Relaxed structures from a DFT study of a Si dangling bond (backed by three C) near the interface of Al2O3 on 4H-SiC(0001)

They can include metastable forms and reference structures, such as a clean host or a free molecule. Learned potentials proposed many of the starting structures, and made any amorphous part.

A reaction's end (Al50C75H4O81Si75, charge +1, net moment 1 μB), relaxed in r2SCAN:
285
Lattice="11.0974 0 0 -0.4268 11.0892 0 0.2194 0.2714 24.2736" pbc="T T T"
C 8.171 0.783 0.117
C 10.317 3.065 0.213
C 7.307 3.734 0.207
C 4.274 4.425 0.168
C 6.477 6.643 0.219
C 0.428 8.193 0.2
C 5.578 9.614 0.175
C 0.049 0.075 0.288
C 5.168 1.502 0.307
C 3.421 7.497 0.269
C 8.668 8.899 0.255
C 2.58 10.461 0.277
C 2.206 2.322 0.367
C 1.283 5.221 0.367
C 9.45 5.966 0.421
Si 6.479 0.251 0.792
Si 8.597 2.507 0.78
Si 5.601 3.257 0.828
Si 4.732 6.175 0.753
Si 6.883 8.386 0.783
Si 8.991 10.668 0.846
Si 0.449 1.826 0.869
Si 7.722 5.436 0.894
Si 1.693 7.002 0.854
Si 3.915 9.191 0.889
Si 0.864 9.881 0.873
Si 3.484 1.057 0.969
Si 2.63 4.042 0.987
Si 10.694 4.727 1.039
Si 9.905 7.686 0.979
C 6.463 0.284 2.718
C 8.59 2.51 2.719
C 5.596 3.257 2.741
C 4.729 6.213 2.698
C 6.898 8.426 2.71
C 9.014 10.653 2.75
C 3.466 1.044 2.817
C 0.481 1.791 2.77
C 2.61 4.014 2.838
C 7.723 5.459 2.785
C 1.74 6.956 2.767
C 9.872 7.694 2.838
C 3.882 9.188 2.768
C 0.904 9.91 2.769
C 10.707 4.73 2.874
Si 1.746 0.542 3.395
Si 9.854 1.289 3.375
Si 6.884 2.016 3.356
Si 3.908 2.778 3.411
Si 0.899 3.502 3.437
Si 8.986 4.223 3.424
Si 6.01 4.984 3.378
Si 3.04 5.754 3.394
Si 8.151 7.191 3.401
Si 5.178 7.934 3.35
Si 2.178 8.679 3.401
Si 10.29 9.428 3.411
Si 7.308 10.149 3.371
Si 4.341 10.893 3.392
Si 0.051 6.467 3.452
C 1.751 0.542 5.292
C 9.849 1.287 5.282
C 6.873 2.02 5.274
C 3.896 2.768 5.301
C 0.902 3.501 5.32
C 8.999 4.234 5.316
C 6.012 4.985 5.284
C 3.04 5.747 5.293
C 0.049 6.461 5.333
C 8.15 7.2 5.297
C 5.17 7.937 5.268
C 2.18 8.679 5.302
C 10.291 9.428 5.304
C 7.303 10.151 5.279
C 4.329 10.886 5.285
Si 6.457 0.295 5.912
Si 3.479 1.022 5.865
Si 0.452 1.767 5.878
Si 8.569 2.515 5.925
Si 5.609 3.261 5.915
Si 2.619 4.025 5.876
Si 10.708 4.735 5.94
Si 7.72 5.477 5.921
Si 4.748 6.222 5.921
Si 1.753 6.959 5.941
Si 9.857 7.699 5.926
Si 6.871 8.43 5.916
Si 3.892 9.163 5.918
Si 0.899 9.905 5.929
Si 9.004 10.65 5.919
C 6.438 0.293 7.804
C 3.477 1.024 7.779
C 0.461 1.768 7.791
C 8.57 2.513 7.821
C 5.605 3.262 7.81
C 2.618 4.02 7.794
C 10.714 4.73 7.83
C 7.728 5.481 7.806
C 4.741 6.217 7.816
C 1.755 6.944 7.829
C 9.858 7.702 7.806
C 6.865 8.432 7.807
C 3.883 9.172 7.818
C 0.903 9.903 7.824
C 9.005 10.659 7.812
Si 2.199 2.277 8.044
Si 8.134 0.785 8.448
Si 5.18 1.54 8.439
Si 10.274 3.005 8.449
Si 9.429 5.985 8.448
Si 8.57 8.926 8.445
Si 7.307 3.775 8.462
Si 4.334 4.492 8.45
Si 1.316 5.228 8.466
Si 6.454 6.705 8.46
Si 3.46 7.445 8.46
Si 0.465 8.169 8.457
Si 5.592 9.655 8.463
Si 2.601 10.398 8.462
Si 10.718 11.123 8.455
H 1.826 2.117 9.695
C 8.106 0.779 10.343
C 5.144 1.544 10.315
C 10.252 2.989 10.337
C 4.3 4.473 10.347
C 9.444 5.998 10.318
C 6.454 6.694 10.347
C 8.56 8.928 10.322
C 7.298 3.795 10.376
C 1.323 5.201 10.371
C 3.447 7.437 10.356
C 0.473 8.158 10.35
C 5.578 9.646 10.365
C 2.601 10.421 10.369
C 10.712 11.114 10.352
C 2.122 2.253 10.76
Si 8.523 2.505 10.913
Si 5.603 3.261 10.947
Si 8.97 10.638 10.93
Si 6.397 0.28 10.991
Si 2.612 4.045 11.037
Si 10.678 4.737 10.95
Si 7.775 5.537 11.046
Si 4.753 6.215 10.957
Si 1.745 6.924 10.985
Si 9.847 7.718 10.973
Si 6.862 8.413 11.008
Si 3.877 9.152 10.968
Si 0.899 9.869 10.971
Si 3.503 1.016 11.062
Si 0.326 1.73 11.099
H 4.729 6.186 12.447
O 10.596 4.696 12.532
O 6.195 0.311 12.618
O 8.416 2.459 12.569
O 5.6 3.194 12.615
O 1.836 6.878 12.645
O 9.746 7.896 12.624
O 6.904 8.28 12.605
O 3.767 9.234 12.618
O 0.895 9.668 12.608
O 9.05 10.719 12.56
O 3.683 1.105 12.718
O 2.804 4.064 12.696
O 8.005 5.7 12.674
Al 4.286 10.778 13.502
Al 4.03 2.918 13.639
Al 8.116 7.439 13.572
Al 9.593 1.052 13.743
Al 9.372 4.134 13.668
Al 2.003 8.483 13.706
Al 10.186 9.431 13.714
Al 6.923 2.389 13.791
Al 2.578 5.448 13.982
O 10.377 2.632 14.071
O 10.537 11.139 14.373
O 7.994 1.043 14.614
O 7.769 3.785 14.61
O 8.703 8.927 14.625
O 2.727 10.139 14.61
O 5.199 1.995 14.683
O 2.888 7.106 14.75
O 3.964 4.422 14.775
O 0.467 8.734 14.792
O 2.083 1.743 14.852
Al 1.14 11.113 14.883
Al 0.726 2.839 15.044
O 1.281 4.583 14.978
O 9.787 5.243 15.056
O 5.177 10.464 15.144
O 7.635 6.83 15.245
Al 7.961 5.152 15.749
Al 6.717 11.187 15.784
Al 0.149 5.515 16.003
Al 3.842 9.627 16.085
Al 8.157 8.393 16.231
Al 4.782 1.402 16.28
Al 4.48 4.426 16.457
Al 2.859 7.184 16.513
O 10.96 2.407 16.602
Al 0.386 8.627 16.622
O 0.607 10.724 16.61
O 0.999 6.901 16.664
O 6.274 4.404 16.777
O 4.547 8.019 16.831
O 6.44 1.383 16.915
O 2.326 8.906 16.863
O 7.382 10.018 16.906
O 3.49 11.144 17.023
O 4.094 2.801 17.161
O 9.714 8.464 17.156
O 8.925 5.087 17.323
O 3.282 5.559 17.291
Al 0.245 0.987 17.581
O 0.372 4.705 17.647
Al 6.875 2.958 17.711
Al 10.059 3.583 17.748
O 7.302 7.451 17.718
Al 1.932 10.476 17.857
O 8.554 2.646 18.104
Al 5.642 7.788 18.214
O 1.869 1.136 18.374
Al 1.897 5.19 18.425
Al 8.663 6.496 18.366
O 9.671 11.219 18.539
Al 3.307 2.142 18.596
O 0.587 9.09 18.61
Al 7.128 10.322 18.687
O 5.55 9.493 18.89
Al 9.906 9.099 18.98
O 10.68 2.582 19.195
O 2.408 3.581 19.219
Al 9.166 1.461 19.399
O 6.175 3.465 19.364
O 9.836 7.258 19.431
O 2.692 10.03 19.359
O 4.621 1.193 19.478
O 5.368 6.466 19.516
O 7.386 0.822 19.557
O 8.19 9.306 19.613
O 1.699 6.457 19.687
Al 4.313 10.474 19.678
O 8.146 5.518 19.764
Al 1.789 8.434 19.825
Al 6.485 5.124 19.942
Al 1.037 2.839 20.105
Al 5.937 2.049 20.456
O 3.4 8.151 20.586
Al 9.44 6.292 20.924
O 10.212 9.708 20.948
O 1.532 1.367 21.038
Al 4.427 6.901 21.056
O 9.633 1.177 21.198
O 0.675 4.183 21.172
Al 1.506 5.819 21.425
Al 8.522 9.187 21.406
O 4.521 10.341 21.442
Al 11.168 0.268 21.483
O 1.374 9.085 21.515
O 4.434 2.56 21.602
O 3.424 5.479 21.598
O 11.025 6.843 21.742
O 8.287 7.399 21.714
O 7.214 2.34 21.794
O 6.45 5.149 21.781
O 5.732 7.886 21.854
O 9.253 4.69 22.013
Al 3.032 9.335 22.032
O 7.279 10.366 21.966
Al 3 1.44 22.118
Al 8.272 0.947 22.374
Al 7.662 3.959 22.514
Al -0.002 8.525 22.521
Al 5.763 9.605 22.481
Al 3.943 4.068 22.604
Al 6.886 6.788 22.564
Al 10.846 4.193 22.721
O 2.754 10.959 23.03
O 0.388 0.35 23.139
O 3.513 8.035 23.114
O 9.369 9.149 23.116
O 2.607 2.816 23.168
O 1.23 5.244 23.213
H 5.364 1.766 23.486
H 9.721 6.287 23.607

A reaction's end (Al50C75H4O81Si75, charge +1, net moment 1 μB), relaxed in HSE06:
285
Lattice="11.0974 0 0 -0.4268 11.0892 0 0.2194 0.2714 24.2736" pbc="T T T"
C 8.158 0.793 0.13
C 10.306 3.07 0.213
C 7.3 3.747 0.215
C 4.274 4.433 0.182
C 6.491 6.666 0.229
C 0.436 8.187 0.194
C 8.711 8.895 0.241
C 5.576 9.629 0.19
C 0.041 0.023 0.259
C 5.159 1.515 0.322
C 3.427 7.513 0.28
C 2.578 10.473 0.271
C 2.198 2.317 0.361
C 1.283 5.221 0.363
C 9.454 5.97 0.429
Si 6.46 0.266 0.823
Si 8.586 2.528 0.804
Si 4.732 6.188 0.776
Si 6.855 8.411 0.828
Si 0.436 1.847 0.878
Si 5.595 3.267 0.854
Si 7.725 5.447 0.914
Si 1.704 6.997 0.868
Si 3.908 9.203 0.913
Si 0.882 9.861 0.899
Si 8.951 10.717 0.907
Si 3.477 1.063 0.992
Si 2.626 4.044 1.003
Si 9.936 7.678 1.007
Si 10.701 4.732 1.057
C 6.456 0.294 2.733
C 8.588 2.517 2.728
C 4.729 6.22 2.708
C 6.899 8.437 2.725
C 3.462 1.051 2.831
C 0.475 1.782 2.763
C 5.593 3.265 2.755
C 2.607 4.014 2.845
C 7.724 5.467 2.793
C 1.743 6.958 2.772
C 9.877 7.697 2.85
C 3.881 9.201 2.782
C 0.905 9.913 2.778
C 9.006 10.659 2.767
C 10.709 4.73 2.884
Si 1.749 0.547 3.422
Si 9.855 1.305 3.406
Si 6.879 2.026 3.376
Si 3.904 2.783 3.441
Si 8.987 4.231 3.44
Si 6.009 4.991 3.396
Si 3.039 5.75 3.419
Si 8.154 7.196 3.417
Si 5.171 7.941 3.37
Si 2.18 8.68 3.42
Si 10.294 9.43 3.429
Si 7.294 10.16 3.399
Si 4.331 10.906 3.424
Si 0.902 3.502 3.46
Si 0.058 6.467 3.469
C 1.752 0.55 5.304
C 9.863 1.297 5.296
C 6.876 2.026 5.277
C 3.896 2.773 5.318
C 0.905 3.5 5.331
C 9.001 4.24 5.319
C 6.014 4.993 5.288
C 3.039 5.736 5.307
C 0.053 6.465 5.338
C 8.153 7.207 5.301
C 5.171 7.944 5.272
C 2.182 8.681 5.306
C 10.292 9.434 5.307
C 7.302 10.159 5.285
C 4.32 10.903 5.304
Si 6.452 0.303 5.922
Si 3.463 1.045 5.93
Si 0.475 1.777 5.942
Si 8.573 2.519 5.933
Si 5.607 3.267 5.925
Si 2.615 4.007 5.941
Si 10.714 4.736 5.949
Si 7.723 5.482 5.929
Si 4.745 6.225 5.929
Si 9.862 7.705 5.934
Si 6.872 8.436 5.925
Si 3.893 9.175 5.928
Si 0.905 9.913 5.937
Si 9.006 10.66 5.926
Si 1.76 6.958 5.951
C 6.445 0.298 7.801
C 3.463 1.046 7.808
C 0.48 1.776 7.819
C 8.571 2.519 7.816
C 5.612 3.271 7.807
C 2.615 4.004 7.821
C 10.717 4.736 7.825
C 7.735 5.489 7.805
C 4.747 6.226 7.813
C 1.759 6.95 7.829
C 9.864 7.708 7.805
C 6.87 8.438 7.807
C 3.888 9.177 7.817
C 0.909 9.906 7.815
C 9.005 10.661 7.804
Si 8.139 0.791 8.443
Si 5.176 1.542 8.427
Si 2.192 2.278 8.45
Si 10.283 3.003 8.438
Si 4.327 4.498 8.441
Si 9.439 5.988 8.446
Si 8.576 8.934 8.44
Si 10.723 11.133 8.437
Si 7.313 3.78 8.458
Si 1.329 5.225 8.463
Si 6.459 6.711 8.457
Si 3.465 7.452 8.457
Si 0.474 8.179 8.453
Si 5.595 9.664 8.462
Si 2.61 10.416 8.454
C 8.117 0.785 10.336
C 5.177 1.555 10.295
C 10.271 2.989 10.314
C 4.33 4.491 10.331
C 9.457 6.005 10.314
C 6.465 6.707 10.337
C 0.483 8.166 10.343
C 8.571 8.941 10.314
C 10.728 11.119 10.315
C 2.199 2.284 10.356
C 7.325 3.803 10.369
C 1.328 5.207 10.365
C 3.455 7.446 10.35
C 5.584 9.657 10.363
C 2.61 10.429 10.356
Si 0.474 1.764 10.899
Si 8.556 2.507 10.898
Si 5.626 3.271 10.916
Si 2.628 4.007 10.945
Si 10.687 4.728 10.941
Si 4.763 6.223 10.942
Si 0.907 9.885 10.95
Si 8.998 10.659 10.904
Si 6.401 0.296 10.978
Si 3.49 1.071 10.959
Si 7.786 5.55 11.034
Si 1.752 6.923 10.965
Si 9.856 7.727 10.957
Si 6.873 8.425 10.995
Si 3.875 9.169 10.955
H 0.498 1.718 12.374
H 4.734 6.196 12.432
O 10.572 4.661 12.522
O 9.08 10.74 12.537
O 6.173 0.344 12.607
O 3.637 1.166 12.636
O 8.442 2.447 12.56
O 5.622 3.2 12.587
O 2.789 4.024 12.624
O 1.837 6.877 12.627
O 9.747 7.906 12.609
O 6.909 8.293 12.592
O 3.747 9.261 12.607
O 0.888 9.689 12.593
O 7.996 5.723 12.66
Al 4.04 2.923 13.547
Al 8.113 7.433 13.545
Al 4.241 10.835 13.468
Al 9.566 1.045 13.747
Al 6.912 2.37 13.748
Al 9.369 4.091 13.664
Al 2.017 8.492 13.662
Al 10.163 9.442 13.678
Al 2.557 5.424 13.926
O 10.333 2.612 14.14
O 10.473 11.117 14.414
O 7.96 1.034 14.598
O 5.153 1.974 14.635
O 7.748 3.776 14.584
O 8.698 8.912 14.607
O 2.719 10.141 14.599
O 3.938 4.402 14.722
O 2.876 7.086 14.722
O 0.481 8.784 14.766
O 2.022 1.658 14.898
Al 1.085 11.037 14.87
O 1.274 4.542 14.956
Al 0.711 2.792 15.06
O 9.776 5.211 15.06
O 5.134 10.498 15.147
O 7.643 6.824 15.237
Al 7.967 5.141 15.713
Al 6.684 11.192 15.772
Al 0.152 5.482 15.973
Al 3.81 9.626 16.065
Al 4.743 1.369 16.231
Al 8.154 8.386 16.206
Al 4.442 4.388 16.407
Al 2.839 7.163 16.477
O 10.963 2.39 16.647
O 0.973 6.892 16.614
Al 0.381 8.62 16.581
O 0.584 10.672 16.627
O 6.225 4.379 16.757
O 4.525 8.018 16.822
O 6.4 1.381 16.898
O 2.303 8.882 16.852
O 7.365 10.021 16.889
O 3.462 11.128 17.037
O 4.05 2.768 17.127
O 9.712 8.47 17.137
O 8.876 5.057 17.322
O 3.253 5.534 17.261
Al 0.238 0.939 17.561
O 0.346 4.706 17.636
Al 6.854 2.954 17.679
O 7.294 7.456 17.712
Al 10.039 3.568 17.75
Al 1.916 10.436 17.862
O 8.531 2.619 18.085
Al 5.629 7.787 18.191
O 1.835 1.091 18.412
Al 1.883 5.161 18.405
Al 8.629 6.468 18.354
Al 3.279 2.103 18.562
O 0.577 9.069 18.64
O 9.67 11.228 18.56
Al 7.119 10.324 18.666
Al 9.893 9.054 18.934
O 5.551 9.484 18.897
O 2.378 3.544 19.204
O 10.622 2.628 19.253
O 2.706 9.98 19.348
Al 9.152 1.466 19.396
O 6.173 3.461 19.358
O 9.807 7.242 19.41
O 4.595 1.187 19.494
O 5.362 6.463 19.51
O 7.37 0.815 19.562
O 8.2 9.323 19.596
O 1.702 6.427 19.679
Al 4.309 10.469 19.673
O 8.128 5.523 19.776
Al 1.786 8.414 19.832
Al 6.472 5.117 19.94
Al 1.013 2.827 20.116
Al 5.937 2.046 20.44
O 3.372 8.117 20.629
Al 9.43 6.298 20.915
Al 4.435 6.885 21.049
O 10.196 9.665 21.019
O 1.496 1.363 21.103
O 9.619 1.144 21.208
O 0.687 4.172 21.198
Al 1.516 5.802 21.416
Al 8.488 9.194 21.375
O 4.499 10.329 21.448
Al 11.149 0.243 21.471
O 1.371 9.106 21.515
O 4.436 2.561 21.615
O 3.429 5.471 21.61
O 11.027 6.841 21.724
O 8.297 7.419 21.725
O 7.213 2.343 21.795
O 6.448 5.155 21.785
O 5.733 7.876 21.853
O 9.245 4.709 22.02
Al 3.026 9.327 22.041
O 7.259 10.355 21.978
Al 3.023 1.448 22.122
Al 8.253 0.941 22.377
Al 7.657 3.964 22.519
Al -0.002 8.524 22.498
Al 5.738 9.589 22.495
Al 3.952 4.069 22.622
Al 6.892 6.79 22.569
Al 10.838 4.23 22.73
O 3.548 8.076 23.149
O 2.728 10.967 23.052
O 2.618 2.807 23.19
O 1.225 5.264 23.226
O 9.315 9.131 23.178
O -0.17 11.272 23.168
H 5.36 1.78 23.502
H 9.725 6.297 23.615

A reaction's end (Al50C75H4O81Si75, charge +1, net moment 1 μB), relaxed in HSE06:
285
Lattice="11.0974 0 0 -0.4268 11.0892 0 0.2194 0.2714 24.2736" pbc="T T T"
C 8.167 0.789 0.128
C 10.315 3.074 0.227
C 7.304 3.739 0.22
C 4.273 4.431 0.183
C 6.475 6.649 0.232
C 0.427 8.2 0.21
C 5.577 9.62 0.187
C 0.047 0.083 0.291
C 5.165 1.51 0.323
C 3.419 7.508 0.278
C 8.67 8.905 0.254
C 2.578 10.471 0.275
C 2.206 2.329 0.373
C 1.28 5.226 0.366
C 9.449 5.971 0.432
Si 6.475 0.257 0.808
Si 8.596 2.513 0.796
Si 5.598 3.263 0.849
Si 4.729 6.184 0.77
Si 6.885 8.394 0.795
Si 0.45 1.833 0.884
Si 7.721 5.441 0.908
Si 1.692 7.006 0.866
Si 3.911 9.202 0.904
Si 0.864 9.891 0.885
Si 8.991 10.674 0.858
Si 3.48 1.065 0.987
Si 2.626 4.048 1.002
Si 9.904 7.693 0.99
Si 10.695 4.733 1.055
C 6.46 0.291 2.731
C 8.591 2.515 2.73
C 4.726 6.22 2.709
C 6.898 8.433 2.718
C 3.464 1.053 2.831
C 0.482 1.798 2.781
C 5.594 3.263 2.756
C 2.609 4.02 2.849
C 7.723 5.465 2.796
C 1.739 6.96 2.775
C 9.872 7.701 2.847
C 3.881 9.199 2.779
C 0.905 9.919 2.778
C 9.014 10.662 2.759
C 10.708 4.736 2.887
Si 1.748 0.553 3.413
Si 9.86 1.297 3.392
Si 6.883 2.023 3.365
Si 3.904 2.784 3.433
Si 8.987 4.227 3.433
Si 6.008 4.991 3.387
Si 3.037 5.755 3.412
Si 8.151 7.198 3.406
Si 5.176 7.943 3.355
Si 2.178 8.684 3.405
Si 10.29 9.436 3.415
Si 7.309 10.157 3.377
Si 4.335 10.905 3.411
Si 0.902 3.508 3.455
Si 0.051 6.473 3.459
C 1.753 0.553 5.304
C 9.864 1.299 5.298
C 6.875 2.026 5.279
C 3.895 2.775 5.319
C 0.907 3.512 5.331
C 8.999 4.239 5.324
C 6.011 4.993 5.289
C 3.036 5.741 5.307
C 0.048 6.469 5.338
C 8.15 7.206 5.301
C 5.169 7.946 5.269
C 2.182 8.681 5.299
C 10.292 9.435 5.308
C 7.306 10.16 5.284
C 4.319 10.903 5.301
Si 6.451 0.301 5.908
Si 3.462 1.046 5.919
Si 0.478 1.789 5.919
Si 8.572 2.516 5.926
Si 5.606 3.268 5.916
Si 2.615 4.013 5.931
Si 10.713 4.739 5.941
Si 7.72 5.481 5.92
Si 4.742 6.229 5.917
Si 1.756 6.961 5.94
Si 9.857 7.707 5.923
Si 6.87 8.437 5.91
Si 3.89 9.175 5.913
Si 0.908 9.912 5.915
Si 9.009 10.663 5.915
C 6.439 0.295 7.8
C 3.46 1.047 7.808
C 0.489 1.794 7.802
C 8.568 2.512 7.828
C 5.609 3.271 7.809
C 2.615 4.013 7.821
C 10.713 4.737 7.829
C 7.729 5.486 7.806
C 4.742 6.229 7.809
C 1.751 6.954 7.828
C 9.857 7.71 7.808
C 6.865 8.439 7.803
C 3.881 9.176 7.814
C 0.916 9.901 7.803
C 9.017 10.665 7.823
Si 8.13 0.783 8.43
Si 5.169 1.544 8.417
Si 2.199 2.291 8.438
Si 10.284 3.003 8.431
Si 4.327 4.502 8.435
Si 9.432 5.986 8.439
Si 6.45 6.708 8.442
Si 3.456 7.452 8.448
Si 0.467 8.18 8.445
Si 8.569 8.933 8.421
Si 5.584 9.659 8.446
Si 2.608 10.416 8.447
Si -0.337 11.151 8.374
Si 7.309 3.777 8.457
Si 1.326 5.229 8.459
C 8.064 0.775 10.346
C 5.155 1.561 10.291
C 10.267 2.98 10.323
C 4.334 4.498 10.332
C 9.443 5.999 10.311
C 6.444 6.687 10.328
C 3.438 7.445 10.347
C 0.461 8.168 10.344
C 8.533 8.886 10.31
C -0.244 11.198 10.275
H 10.238 0.439 10.4
C 2.235 2.322 10.361
C 7.321 3.792 10.376
C 1.32 5.21 10.369
C 5.559 9.647 10.355
C 2.582 10.433 10.36
Si 0.546 1.856 10.937
Si 8.546 2.505 10.92
Si 5.618 3.271 10.927
Si 10.676 4.734 10.94
Si 4.745 6.221 10.94
Si 6.328 0.294 10.975
Si 3.482 1.075 10.97
Si 2.643 4.035 10.956
Si 7.773 5.543 11.036
Si 1.74 6.924 10.973
Si 9.851 7.701 10.972
Si 6.807 8.377 10.993
Si 3.849 9.163 10.956
Si 0.902 9.858 10.98
Si 8.635 10.51 11.044
H 4.727 6.207 12.43
O 10.549 4.683 12.519
O 6.153 0.315 12.6
O 3.633 1.159 12.641
O 8.434 2.419 12.571
O 5.618 3.19 12.595
O 2.797 4.034 12.633
O 1.831 6.881 12.632
O 9.735 7.9 12.614
O 6.904 8.312 12.589
O 3.738 9.251 12.605
O 0.867 9.658 12.609
O 9.031 10.715 12.567
O 7.963 5.745 12.653
Al 4.231 10.814 13.484
Al 4.031 2.911 13.57
Al 8.094 7.428 13.56
Al 9.395 4.086 13.69
Al 2.011 8.472 13.697
Al 10.198 9.387 13.733
Al 9.577 1.043 13.772
Al 6.913 2.378 13.775
Al 2.569 5.42 13.95
O 10.387 2.598 14.077
O 10.504 11.102 14.368
O 7.968 1.026 14.608
O 5.163 1.965 14.641
O 7.773 3.774 14.584
O 8.698 8.901 14.618
O 2.711 10.138 14.595
O 3.948 4.395 14.737
O 2.882 7.082 14.732
O 0.478 8.732 14.796
O 2.052 1.688 14.877
Al 1.106 11.072 14.893
O 1.279 4.553 14.959
Al 0.729 2.806 15.057
O 9.793 5.198 15.07
O 5.146 10.471 15.134
O 7.642 6.812 15.238
Al 7.966 5.134 15.74
Al 6.684 11.181 15.785
Al 0.16 5.484 15.999
Al 3.825 9.621 16.076
Al 8.154 8.379 16.231
Al 4.753 1.387 16.252
Al 4.46 4.396 16.427
Al 2.852 7.166 16.495
O 10.952 2.39 16.612
O 0.994 6.883 16.647
Al 0.384 8.609 16.632
O 0.584 10.698 16.621
O 6.254 4.37 16.752
O 4.531 8.013 16.829
O 2.311 8.891 16.844
O 6.413 1.384 16.893
O 7.367 10.01 16.894
O 3.472 11.132 17.015
O 4.067 2.78 17.143
O 9.709 8.453 17.155
O 8.906 5.076 17.326
O 3.27 5.536 17.269
Al 0.237 0.972 17.593
O 0.367 4.69 17.642
Al 6.859 2.944 17.712
O 7.292 7.446 17.711
Al 10.049 3.57 17.751
Al 1.923 10.455 17.855
O 8.543 2.635 18.1
Al 5.632 7.785 18.212
O 1.86 1.107 18.381
Al 1.895 5.171 18.422
Al 8.647 6.487 18.369
O 9.659 11.213 18.541
Al 3.293 2.119 18.588
O 0.584 9.067 18.617
Al 7.128 10.312 18.685
O 5.547 9.486 18.889
Al 9.899 9.083 18.986
O 10.668 2.578 19.202
O 2.39 3.558 19.213
O 2.701 9.995 19.342
Al 9.154 1.45 19.401
O 6.165 3.466 19.365
O 9.822 7.248 19.43
O 7.38 0.813 19.543
O 4.61 1.187 19.484
O 5.362 6.465 19.52
O 8.189 9.302 19.616
O 1.7 6.436 19.686
Al 4.31 10.465 19.684
O 8.134 5.519 19.769
Al 1.784 8.424 19.84
Al 6.478 5.124 19.954
Al 1.023 2.835 20.119
Al 5.914 2.059 20.466
O 3.38 8.133 20.615
Al 9.43 6.296 20.932
O 10.206 9.704 20.961
O 1.521 1.367 21.054
Al 4.425 6.893 21.067
O 9.619 1.166 21.201
O 0.671 4.177 21.19
Al 1.503 5.81 21.43
Al 8.515 9.189 21.416
O 4.508 10.326 21.446
Al 11.154 0.266 21.502
O 1.367 9.092 21.523
O 4.419 2.557 21.613
O 3.421 5.473 21.611
O 11.024 6.844 21.739
O 8.28 7.402 21.719
O 7.204 2.341 21.794
O 6.447 5.149 21.788
O 5.726 7.877 21.863
O 9.245 4.697 22.021
O 7.266 10.362 21.972
Al 2.987 1.441 22.139
Al 3.025 9.329 22.05
Al 8.259 0.945 22.383
Al 7.657 3.96 22.526
Al -0.009 8.527 22.532
Al 5.751 9.596 22.495
Al 3.938 4.067 22.625
Al 6.885 6.787 22.577
Al 10.837 4.213 22.74
O 3.527 8.053 23.142
O 9.358 9.145 23.132
O 2.755 10.961 23.051
O 0.377 0.347 23.153
O 2.61 2.814 23.193
O 1.225 5.256 23.227
H 5.36 1.777 23.503
H 9.718 6.289 23.618
